Tb<sub>3</sub>CrSe<sub>6</sub> [Pnnm] / DFT (r2SCAN) / formation energy -1.85 eV/atom
CuGa [Pnma] / DFT (r2SCAN) / volume 14.0 Å³/atom